DFT results

With HSE06 hybrid DFT, we obtain for a neutral As vacancy (site 2 of 5) in Ga6Al2P3As5 [Pm] (32-atom cell) (remark: doubtful) a net μ_spin per cell of 0.000 μB and a maximum local spin moment of 0.001 μB.